Task: estimate the PBEsol result for AlTb3 (Pm-3m, No. 221).
Answer: ρ 8.09 g/cm³, E_hull (compound itself excluded from the hull) 11 meV/atom and density of states at the Fermi energy 1.17 per eV per atom

Q: What does r²SCAN give for a (101) slab of AlYO (P4/nmm, No. 129)?
A: The electron work function is 2.63 eV.

Q: What does r²SCAN give for Hf18Al3Ca2N23 (R3m, No. 160) (wavelength: 800, thickness: 10)?
A: The plasma energy (minimum over polarisation directions) is 0.04 eV, the intermediate-to-maximum principal plasma frequency ratio is 1, the optical transmission window width above the lowest-energy plasmon is 0.25 eV, the reflectance R at λ = 800 nm is 96 %, the plasmonic figure of merit −ε′/ε″ at 800 nm is 10.72 and the L* value is 96.

Q: What does r2SCAN+U give for Cu6PbO8 (Fm-3m, No. 225)?
A: The E(lowest non-FM order) − E(FM) is -52 meV per magnetic atom.

Q: What does r²SCAN give for Sc2O (P42/mnm, No. 136)?
A: The bulk modulus is 120 GPa.

Q: What does HSE06 with spin-orbit coupling where it matters, averaged at 300 K, over all directions give for ScSbO3 (R-3, No. 148) (carriers: holes)?
A: The avg. m_h* at the HSE06 level is 1.01 m_0.

Q: What does r²SCAN give for LiGd3W3SiO16 (P-4)?
A: The ρ is 7.30 g/cm³, the E_hull (compound itself excluded from the hull) is 3 meV/atom and the E_coh per atom is 6.61 eV atom⁻¹.

Q: What does r2SCAN+rVV10 give for CdAlSiAs3 (Cm)?
A: The mean atomic volume is 23.4 Å³/atom.

Task: estimate the r²SCAN result for Q-phase sodium niobium oxide.
Answer: optical dielectric constant calculated with r2SCAN 4.91

Task: estimate the r²SCAN result for KNdF4 (P-6).
Answer: mean atomic volume 14.7 Å³/atom

Q: What does r²SCAN give for AgLaO3 (R-3c, No. 167) (remark: the magnetic order is undecided)?
A: The maximum atomic magnetic moment μ_max is 0.16 Bohr magnetons, the magnetization is 0.00 T, the magnitude of the spin polarization at the Fermi level is 0.00 % and the E(lowest non-FM order) − E(FM) is -1 meV per magnetic atom.

Task: estimate the r²SCAN result for TlSc2C (R-3m, No. 166).
Answer: bulk modulus 89 GPa

Task: estimate the Boltzmann transport at a constant relaxation time (r2SCAN's bands fitted to HSE06's, with spin-orbit coupling) result for ZnSb2 (P41212) (temperature: 600, bands: hse06, doping: 19).
Answer: thermopower at 600 K for 10¹⁹ cm⁻³ hole doping within the constant scattering time approximation 365 uV/K, conductivity effective mass m*_c for 10¹⁹ cm⁻³ p-type doping at 600 K 0.83 m_0, hole Fermi-surface complexity factor (carrier density 10¹⁹ cm⁻³, T = 600 K) 1.0, peak thermoelectric power factor (PF) for holes at 600 K with a constant relaxation time of 10 fs 11.6 μW/(cm K²), peak thermoelectric power factor (PF) for holes along the most favourable axis at 600 K with a constant relaxation time of 10 fs 15.1 μW/(cm K²) and peak σS² along the most favourable axis relative to σS² along the least favourable axis at equal p-type doping (600 K) 3.3

Task: estimate the r²SCAN result for Zr4Hf2CsAs4Te4 (P2/m, No. 10).
Answer: heat of formation -1.20 eV atom⁻¹

Q: What does r²SCAN give for BiBaRb (P4/nmm, No. 129)?
A: The ρ is 4.46 g/cm³ and the E_coh per atom is 2.53 eV atom⁻¹.

Task: estimate the r2SCAN linear response, Monte Carlo result for InNi2O4 (Fd-3m, No. 227) (transition: Curie).
Answer: linear-response Curie temperature T_C 213 K

Q: What does r²SCAN give for the (021) surface of AgHg2PO4 (Pbam)?
A: The E_surf is 0.51 J/m².

Q: What does r²SCAN give for a (100) slab of Hf7Cs2O15 (C2/m, No. 12)?
A: The ionization potential is 4.61 eV.

Q: What does HSE06+D3 give for TeO2 (tellurium dioxide) (C2/c, No. 15)?
A: The magnetic moment per atom is 0.00 Bohr magnetons per atom.

Q: What does r²SCAN give for Sc9W11Ge4Si12 (Pm)?
A: The ρ is 8.85 g/cm³, the E_hull (compound itself excluded from the hull) is 65 meV/atom, the E_coh per atom is 5.96 eV atom⁻¹ and the density of states at the Fermi energy is 0.31 per eV per atom.

Q: What does r2SCAN+rVV10 give for Th3P4-type La3S4?
A: The magnetic moment per atom is 0.00 Bohr magnetons per atom.

Q: What does AMSET (on r2SCAN's bands) give for GaInMgTe2Se2 (C2, No. 5) (wavelength: 430, thickness: 400, diameter: 20, bias: 0.8, gap: HSE06, bands: semilocal)?
A: The μ_e in the photodiode is 257.5 cm²/(V s) and the μ_h (photodiode) is 72.7 cm²/(V s).

Task: estimate the r²SCAN result for the (20-23) surface of Ti4SiN3 (P63/mmc).
Answer: E_surf 1.98 J/m²

Q: What does Boltzmann equation in r2SCAN give for Li2CuTaTe4 (P-42m) (temperature: 300)?
A: The isotropic average of the lattice thermal conductivity tensor at room temperature (Boltzmann transport, r2SCAN meta-GGA) is 3.04 W/m·K, the smallest eigenvalue of the κ_L tensor at room temperature (r2SCAN-BTE) is 2.00 W/m·K, the κ_L anisotropy (max/min) at room temperature from the r²SCAN phonon BTE is 2.55, the mean relative phonon linewidth at room temperature (r2SCAN) is 2.3 % and the ratio of coherence conductivity κ_c to total lattice thermal conductivity κ_L at room temperature (BTE with the r2SCAN functional) is 1.16 %.